Simulation summary

Within HSE06 ΔSCF on r2SCAN geometries, a Zn atom (neighbours O at 1.89, 1.97 and 2.02 Å; H at 1.65 Å; nearest metal Ga at 3.16 Å; 1.65 Å from the defect) at interstitial H (charge -1; as H on metal; nearest metals Zn at 1.7 Å, In at 1.9 Å, Ga at 3.1 Å, Ga at 3.4 Å and Zn at 3.4 Å) in underdense amorphous InGaZnO₄ of density 5.53 g/cm³ (remark: not checked against measurements; a learned potential made the glass; usually not the lowest form at this charge; without the cell's charged background, about 0.2 eV higher per unit of positive charge) is found to have a core-level Zn 2p binding-energy shift (relative to its element's mean in the defect-free film) of -0.24 eV.